compound & space group & system & theory & remark & ²³Na Fermi contact term [MHz] & ²³Na axial hyperfine parameter b (with A∥ = a + 2b) [MHz] \\
\hline
wurtzite ZnO & P63mc & Ag on Zn's site next to Na on Zn's site, charge 0, spin 1, about Cs symmetry, nucleus: Na with 4 O at 2.17 to 2.24 Å, part of the defect, 3.2 Å from the atom with the most spin & PBEsol on HSE06 geometries & the isotropic part lacks core polarization & -1.33 & 0.45 \\